First-principles data

* Pd<sub>6</sub>LuCaGe (#11), element: Pd: DFT-r2SCAN average Pd 3d5/2 screening shift 0.70 eV